First-principles data

At the r²SCAN level, an O vacancy holding one H (charge 0; as H on metal; the missing O was bonded to 1 In, 1 Ga and 1 Zn; nearest metals Zn at 1.4 Å, Ga at 2.0 Å, In at 3.0 Å, In at 3.2 Å and Ga at 3.3 Å) in a-InGaZnO4 obtained at a quenching rate of 270 K ps⁻¹ (remark: not checked against measurements; a learned potential made the glass; it may ionize in a larger cell; this form is never the stable one in HSE06) shows a standard deviation of the whole ESR pattern from In, Ga and H hyperfine splittings of 346.0 mT, a standard deviation of the whole ESR pattern from In, Ga and H hyperfine splittings (without the nucleus that adds most) of 131.6 mT and a participation ratio of the spin (as a share of a cell of about 170 atoms) of 0.054.